[r2SCAN meta-GGA] Bi3In5O12(110) [Ia-3d, no. 230]: γ_surf = 0.88 J m⁻²